DFT results

| formula | symmetry | case | measured | method | remark | result |
|---|---|---|---|---|---|---|
| YScCSe | P-6m2 | - | - | hybrid DFT (HSE06) | doubtful | calculated smallest direct gap 1.172 eV |
| BeAg2I4 | I-42m, tetragonal | - | - | mBJ | - | electron effective mass 0.34 m_e |
| Zr4AlC2As | P-6m2 | - | - | DFT-PBEsol | - | lowest optical phonon at the zone centre (negative if imaginary) 84.10 cm⁻¹; resistivity from phonons at 300 K (in the basal plane) 28.91 μΩ cm; resistivity from phonons at 300 K (along c) 75.57 μΩ cm; electron-phonon coupling constant λ 0.460; electrons' mean free path at 300 K 4.672 nm |
| ScBiSe | I4/mmm, tetragonal | - | - | DFT-PBEsol | doubtful: the k-mesh, or the interpolation on it, may be too coarse | density of states within about 0.2 eV of the Fermi level 0.123 states/eV per atom |
| Ca2Zn2AsS2Cl | Imm2, orthorhombic | - | - | hybrid DFT (HSE06) | - | calculated smallest direct gap 1.503 eV |
| Na2CdI4 | Cmmm, orthorhombic | - | - | r²SCAN+D3(BJ)-ATM | - | static dielectric constant 7.4 |
| Na2Li2SnO4 | C2/m, monoclinic | +1.5% uniaxial strain parallel to [100] | - | DFT (r2SCAN) | without LO-TO splitting | highest zone-center phonon 605 cm-1 |
| LaScNi2Sn2 | P-3m1, trigonal | pressure: 3 GPa | - | HISS | - | volume 20.1 Å³/atom |
| RuRh2Al3 | P4/mmm, tetragonal | - | - | MS-PBEl | - | formation energy -1.06 eV/atom |
| PtZn2In | I-4m2, tetragonal | lattice parameters set to PtAu2In values | - | DFT-PBEsol | - | resistivity times mean free path, ρλ (in the basal plane) 12.81 10⁻¹⁶ Ω m²; resistivity times mean free path, ρλ (along c) 21.24 10⁻¹⁶ Ω m² |
| TaV2W3 | Amm2, orthorhombic | - | - | hybrid DFT (HSE06) | - | volume 15.2 Å³/atom |
| WGe2 | I4/mmm, tetragonal | - | - | SevenNet-0 (machine-learned potential) | - | formation energy -0.02 eV/atom |
| In2GaAlSb4 | Pm, monoclinic | - | - | hybrid DFT (HSE06) | doubtful: it includes the strain energy of another functional's geometry | formation energy -0.23 eV/atom |
| ScZn2BiO6 | R3, rhombohedral | - | - | DFT (r2SCAN) | doubtful | hole mass (harmonic mean over directions) 3.463 m_e |
| Ti3Pt2PdGa2Al | Amm2, orthorhombic | - | - | SevenNet-l3i5 (machine-learned potential) | - | bulk modulus 125 GPa |
| zinc-blende ZnTe | - | +2.25% equibiaxial strain in (111), other strain components zero | - | MS2 | - | energy relative to the unstrained cell 9.865 meV/atom; mean in-plane stress, positive in tension 2.496 GPa |
| Ga3As2Sb | P31m, trigonal | - | - | DFT-PBEsol | - | lowest optical phonon at the zone centre (negative if imaginary) 46.86 cm⁻¹; mean lattice thermal conductivity at 300 K 16.77 W/(m K); lattice thermal conductivity across the c axis at 300 K 16.84 W/(m K); lattice thermal conductivity along the c axis at 300 K 16.62 W/(m K); mean lattice thermal conductivity at 300 K with a single isotope of each element 17.03 W/(m K) |
| LuGeBi | Cmcm, orthorhombic | lattice parameters set to YGeBi values | - | PBEsol+SOC | - | density of states within about 0.2 eV of the Fermi level 0.359 states/eV per atom |
| hexagonal diamond Sn | - | - | Sn (β-Sn, I41/amd): highest zone-centre phonon = 126.6 cm⁻¹ (Γ5 mode, zero-pressure value of fit to pressure data, Raman spectroscopy) | WC | without LO-TO splitting | highest zone-center phonon 194 cm-1 |
| YSH | P6_3/mmc, hexagonal | - | - | PET-OMat-S (machine-learned potential) | - | volume 15.2 Å³/atom |
| Li2InAlSeS3 | P1, triclinic | (001) plane strained biaxially by +1.6% | - | hybrid DFT (HSE06) | - | volume 22.3 Å³/atom |
| Pd5Ag3 | Cmmm, orthorhombic | +1.6% uniaxial strain parallel to [010] | - | DFT (r2SCAN) | without LO-TO splitting | highest zone-center phonon 201 cm-1 |
| TaNbBi2 | Pmm2, orthorhombic | (010) plane strained biaxially by +2% | - | N12 | - | volume 22.5 Å³/atom |
| Al8C2S7O | Cm, monoclinic | - | - | MACE-MPA-0+D3(BJ) (machine-learned potential) | - | volume 18.2 Å³/atom |